We ran DFT-PBEsol on Se at the P position (Se(P)) (next to 2 Ga and 2 In) in monoclinic Ga2In3P2As3 [Cm] (1 out of 6) and found that its substitutional energy is 0.15 eV. When Mo at the Ni position (Mo(Ni)) in orthorhombic nickel monosilicide [Pmmn] (1 out of 16) is calculated with r2SCAN+rVV10, the substitutional energy is 1.04 eV. When O substituting for B in YbB2 [P6/mmm] (1 in 36) is calculated with MS-PBEl (remark: doubtful: it includes the strain energy of another functional's geometry), the substitutional energy is -3.49 eV. When Re substituting for Mo in TiTaWMo [F-43m] (1 in 8) is calculated with DFT-PBEsol, the substitutional energy is -0.65 eV. We ran SevenNet-l3i5 (machine-learned potential) on H at the O position (H(O)) (2-fold site) in trigonal CaBa3Ge2O8 [P-3m1] (1 out of 16) and found that its substitutional energy is 3.70 eV. When In at the Zn position (In(Zn)) (site 2 of 2) in tetragonal Zn2HgBeTe4 [I-4] (1 out of 10) is calculated with PET-OMat-S (machine-learned potential), the substitutional energy is 0.60 eV. We ran MACE-MPA-0 (machine-learned potential) on Cd substituting for Bi in Cu4Sn3Bi [Pmm2] (1 in 4) and found that its substitutional energy is 0.05 eV. We ran rVV10 on P at the S position (P(S)) (site 4 of 10) in trigonal NbZr2Hf2S10 [P3m1] (1 out of 30) and found that its substitutional energy is 2.67 eV. We ran DFT-PBEsol on Zr at the Ti position (Zr(Ti)) in tetragonal In3Ti2 [P4/m] (1 out of 12) and found that its substitutional energy is -0.43 eV. We ran PET-OMat-S (machine-learned potential) on Sr at the K position (Sr(K)) in orthorhombic perovskite potassium niobium oxide (1 out of 6) and found that its substitutional energy is -2.20 eV. When Si at the Ga position (Si(Ga)) (next to 2 As, 1 P and 1 Sb) in monoclinic Ga6PAs3Sb2 [C2] (1 out of 24) is calculated with r2SCAN+SOC (remark: doubtful: it includes the strain energy of another functional's geometry), the substitutional energy is 1.33 eV. We ran PET-OMat-S (machine-learned potential) on Pd at the Co position (Pd(Co)) in hexagonal Co3Ir3MoW [P-6m2] (1 out of 9) and found that its substitutional energy is 0.23 eV. When Ge at the Si position (Ge(Si)) in pyrite-type SiN2 (1 out of 8) is calculated with DFT (LDA) (remark: doubtful: it includes the strain energy of another functional's geometry), the substitutional energy is 2.54 eV. When Ni at the Mn position (Ni(Mn)) (site 1 of 2) in tetragonal Mn3Ge [I4/mmm] (1 out of 24) is calculated with DFT-r2SCAN (remark: doubtful), the substitutional energy is 0.17 eV. We ran DFT-PBEsol on Te substituting for As in TaNb5AsP5 [P1] (1 in 4) and found that its substitutional energy is 1.33 eV. We ran MACE-MPA-0 (machine-learned potential) on In at the Tl position (In(Tl)) in monoclinic Hg3Tl2Se4 [C2/c] (1 out of 8) and found that its substitutional energy is 0.21 eV.